r2SCAN on r2SCAN+rVV10 geometries gives a surface W atom (bonded to H and 10 W; level with the adsorbate-free surface's top heavy atom) beside intact adsorbed acetone on bare W(110) (coverage 0.88 per nm²) a Bader charge of W (ground state) of 0.02 e and a Bader charge of W (with the core hole, counting its charge) of -0.54 e.